Calculated properties

| crystal | symmetry | case | functional | volume [Å³/atom] |
|---|---|---|---|---|
| Ag2InGaTe4 | I-4 | at 4 GPa | HSE06 | 30.1 |
| Cu1 La1 Mg1 P2 | P3m1, #156 | - | r2SCAN | 20.6 |